Crystal & Symmetry & Case & Theory & Remark & Result & experiment \\
\hline
CsRbPdC$_{2}$ & No. 156 & - & HSE & doubtful & hole effective mass (harmonic mean over directions) 0.681 m_0 & - \\
AgLuS$_{2}$ & No. 166 & - & PET-OMat-S (machine-learned potential) & - & volume 20.9 Å³/atom & - \\
ZrTiGe & No. 189 & 10 GPa & LDA & - & average DOS within approximately ±0.2 eV of the Fermi level 0.683 states/eV per atom & - \\
ScOI & C2/m & -3% biaxial strain in the (100) plane, other dimensions held & rVV10 & doubtful: two programs disagree under rVV10 & strain energy 21.47 meV/atom & - \\
SrMg2Pt4Si4 & I-42m & at 5 GPa & GGA-PBEsol & - & volume 17.6 Å³/atom & - \\
β-MnO$_{2}$ & No. 136 & - & GGA-PBEsol & - & formation energy from the elements -1.78 eV per atom & formation enthalpy = -520 kJ/mol (β, 298.15 K) \\
Sc$_{2}$NiAl$_{3}$ & No. 166 & - & PBEsol+SOC & - & calculated E$_{g}$ 0.00 eV & - \\
Cd4Te3Se & P-43m & +1.6% biaxial strain in the (001) plane & r²SCAN & - & average electron effective mass 0.09 m_0 & - \\
Pb$_{2}$CdSnS$_{4}$ & No. 65 & - & PET-MAD-S 1.6 (machine-learned potential) & - & Hill-averaged shear modulus G$_{H}$ 27.03 GPa; modulus of elasticity (Hill average) 70.43 GPa; VRH Poisson's ratio 0.303; polycrystalline P-wave velocity 3.835 km/s; shear sound speed (polycrystalline) 2.040 km/s; Debye temperature from elastic constants 232.9 K & - \\
Fe3Ir8 & C2/m & +1.12% shear strain between [001] and [010] & HSE & - & magnetization M 0.97 μB/atom & - \\
In$_{2}$GaB$_{2}$N$_{5}$ & No. 8 & - & HSE & - & calculated smallest direct gap 2.197 eV & - \\
Tl$_{2}$SCl$_{4}$Br$_{2}$ & No. 139 & - & r²SCAN & doubtful: two programs disagree under PBEsol & hole effective mass (harmonic mean over directions) 3.626 m_0 & - \\
Au$_{2}$In$_{3}$Sn$_{2}$ & No. 107 & - & SevenNet-0 (machine-learned potential) & - & formation energy from the elements -0.08 eV per atom & - \\
CGa$_{4}$F$_{6}$O & No. 160 & 1 GPa & PET-MAD-S 1.6+D3(BJ) (machine-learned potential) & - & volume 17.0 Å³/atom & - \\
Co$_{5}$Fe$_{2}$ & No. 12 & - & GGA-PBEsol & - & magnetization M 1.84 μB/atom & - \\
FeSi & Pm-3m & - & LDA & - & volume 9.9 Å³/atom & - \\
KSbSeTe & No. 160 & - & LDA & - & average electron effective mass 0.14 m_0 & - \\
Nb$_{4}$W$_{5}$ & No. 139 & - & r²SCAN & - & average DOS within approximately ±0.2 eV of the Fermi level 0.575 states/eV per atom & - \\
HgCdSeTe & No. 160 & cell parameters taken from HgMgSeTe & PBEsol0 & - & calculated smallest direct gap 0.703 eV & - \\
K7NaO4 & Imm2 & - & GGA-PBEsol & - & calculated E$_{g}$ 0.73 eV & - \\
TiSSe & - & atomically thin sheet, uniaxial ΔL/L$_{0}$ = +4% along the in-plane direction orthogonal to a shortest lattice vector & r²SCAN & - & strain energy 10.98 meV/atom; 2D uniaxial stress σ (positive in tension) 2.702 N/m & - \\
Hf$_{4}$Nb$_{3}$C$_{6}$ & No. 166 & cell parameters taken from Al$_{4}$Nb$_{3}$C$_{6}$ & GGA-PBEsol & - & average DOS within approximately ±0.4 eV of the Fermi level 0.432 states/eV per atom & - \\
MnRh$_{5}$Ga$_{6}$ & No. 71 & - & PET-OMat-S (machine-learned potential) & - & bulk elastic modulus 178 GPa & - \\
Cs$_{3}$Ag$_{2}$I & No. 123 & - & r²SCAN & - & volume 46.1 Å³/atom & - \\